Computed values

Formula; Space group; Functional; Phonon frequency with the largest IR intensity [cm⁻¹]; IR intensity of the strongest mode [km/mol per formula unit]; Total IR intensity per unit volume [km/mol per Å³]; Fraction of the total IR intensity in the strongest line [%]; Highest Γ-point phonon frequency without LO–TO splitting [cm⁻¹]
MgMnF6; R-3; r2SCAN+rVV10; 613; 1224; 32.05; 42; 653